formula & space group & case & theory & remark & result \\
\hline
hydrogenated amorphous silicon nitride (SiN:H) with 20% H (modelled as Si44N62H26) & - & one triplet O2 molecule, at one cell's lowest site, centred 2.55 Å from the nearest atom of the undisturbed glass, closest contact O to H 2.61 Å & PBE0-D3(BJ) on r2SCAN+rVV10 geometries & not checked against measurements; the glass is a bond-switching model; the search can miss sites where the gas takes an electron or reacts & dissolution energy (referenced to the free gas, negative if favorable) -0.26 eV \\
HF adsorbed on 4H-SiC(000-1), with one H on each top C atom & - & coverage 1.02 per nm², intact & r2SCAN+rVV10 & not checked against measurements & adsorption energy, negative when adsorption is favourable -0.20 eV \\
monoclinic ZrO$_2$ (P21/c) alloyed with Ge at 18.8% of the metal sites & - & zero pressure, one Zr$_{26}$Ge$_6$O$_{64}$ SQS & r2SCAN+rVV10 & not checked against measurements; the monoclinic phase is strongly distorted & bulk modulus (Voigt–Reuss–Hill average) 176 GPa; shear modulus (Voigt–Reuss–Hill average) 76 GPa \\
substitutional C_O in the a-HfO$_2$-based stack between W(110) electrodes, O excess 6.2 nm⁻² & - & mixed Hf/W site (1 Hf, 2 W), 1.0 Å from the electrode's outermost plane at interface 1, 8.8×10¹³ cm⁻² & HSE06 hybrid DFT & one site in one model & defect-induced gain in Bader electrons of the electrode -0.46; Bader charge of the C atom -1.63 e \\
electron-induced loss of a singly charged fluorine cation from gas-phase CoF$_2$Cl leaving neutral CoFCl and 2 free electrons & - & - & ωB97M-V//ωB97X-D3(BJ) & not checked against measurements & 0 K thermochemical limit for the reaction 20.29 eV \\
gas-phase ion-pair formation e⁻ + AsH2(OEt) → AsH(OEt)⁺ + H⁻ + e⁻ & - & - & B2GP-PLYP-D3(BJ)//ωB97X-D3(BJ) & not checked against measurements & 0 K thermochemical limit for the reaction 10.11 eV \\
CH3 on Se's site in free-standing monolayer 2H-WSe2 & - & - & HSE06 hybrid DFT & - & stable charge state at midgap Fermi level 1 e; upper end of the range of stable charges 1 e; q$_{min}$ (stable charge states) -1 e \\
Cu(C5H7O2)2 on hydroxylated α-Al$_2$O$_3$(0001) with 15.3 bridging OH per nm² & - & associative (non-dissociative) adsorption at 0.73 nm⁻² & rev-vdW-DF2//r2SCAN+rVV10 & not checked against measurements & adsorption energy, negative when adsorption is favourable -1.70 eV \\
monoclinic HfO2 & P21/c & interstitial Si, in the lowest form on its migration path & DFT (PBEsol) & not checked against measurements & relaxation volume (charge state +4, electron reservoir at the VBM) 6.5 Å3; relaxation volume in charge state +4 with the Fermi level at the conduction band minimum 12.4 Å3 \\
zircon-type ZrSiO$_4$ & - & hydrogen–vacancy defect pair (H$_{\mathrm{i}}$–V$_{\mathrm{Zr}}$), most favourable atomic arrangement for each defect charge & r2SCAN meta-GGA & not checked against measurements & (-/3-) transition level above the valence band 0.95 eV; pressure derivative of the (-1/-3) level position above the valence-band maximum 15 meV/GPa; pressure coefficient of E$_C$ − ε(-1/-3) 12 meV/GPa \\
ZnGaInO$_4$ & P2/m, #10 & tin on the gallium site (Sn$_{\mathrm{Ga}}$), ordered cation distribution, stable (not metastable) configuration for each charge state & HSE06 hybrid DFT & not checked against measurements & relaxation volume (charge state +1, electron reservoir at the VBM) 9.6 Å3; relaxation volume in charge state +1 with the Fermi level at the conduction band minimum 13.3 Å3; rate of change of the formation energy with equibiaxial tensile strain in (001), charge +1, Fermi level at the top of the valence band 13 meV/%; formation energy change per unit tensile strain under [100] uniaxial stress, q = +1, E$_F$ at the valence band maximum -4 meV/% \\
gas-phase reaction MoCp2H2 → MoCp2 + H2 & - & - & CCSD(T)//PBE0-D3(BJ) & not checked against measurements & ΔH_298K for the reaction 129.9 kJ/mol \\
gaseous SnMeCl2 & - & name: dichloro(methyl)tin & PBE0-D3(BJ)//ωB97X-D3(BJ) & not checked against measurements & vertical ionization potential 8.71 eV; adiabatic ionization potential 7.79 eV; electron affinity (vertical) 2.33 eV; adiabatic electron affinity 3.01 eV; anion VDE 3.42 eV \\
gas-phase dissociative ionization e⁻ + AlMe2(OSiH3) → AlMe(OSiH3)⁺ + CH3 + 2 e⁻ & - & - & r2SCAN-D4//ωB97X-D3(BJ) & not checked against measurements & 0 K thermochemical limit for the reaction 9.95 eV \\
wurtzite-type AlN & - & (0001)-oriented film, +3% biaxial strain & r2SCAN+rVV10 & this method missed its lab check & high-frequency relative permittivity ε$_∞$ perpendicular to c 4.28; ε$_∞$ parallel to c 4.42 \\
cementite-type Pd$_3$Si & - & - & rev-vdW-DF2 & not checked against measurements; counts from a falsely ferromagnetic state of an element & free energy of formation at 200 °C from harmonic phonons -0.593 eV/atom; free energy of formation at 300 °C from harmonic phonons -0.595 eV/atom; free energy of formation at 400 °C from harmonic phonons -0.597 eV/atom \\